U2TaC3 in P-3m1, element: C, temperature: 1600, vacancies: 2
functional: PET-OMat, by classical dynamics
remark: an upper limit
log₁₀ of the carbon self-diffusion coefficient (or its upper limit) from molecular dynamics with a universal machine-learning potential at 1600 K with 2% of C sites vacant: -8.16 cm²/s